According to r2SCAN+rVV10 with HSE06 band edges, a Te vacancy defect in Cu₂MgSnTe₄ (I4̄2m) (at the allowed chemical potentials that minimize its formation energy) (remark: further charges may be stable) has a charge-state 0 formation energy (EF at the VB maximum) of 1.65 eV.